Calculated properties

formula & case & theory & remark & transition level above valence band of amorphous InGa3Zn2O8 (+5/+4) [eV] & transition level above valence band of amorphous InGa3Zn2O8 (+4/+3) [eV] \\
\hline
O-deficient site (V_O) with added N close to the a-HfO₂/a-InGa₃Zn₂O₈ interface & distance from interface 1 into the amorphous HfO₂: 0.2 Å & r²SCAN & one site in one model; the glass itself may hold the carrier; includes a wider rearrangement of the stack; the same calculation in HSE06 missed its lab check & 1.08 & 1.25 \\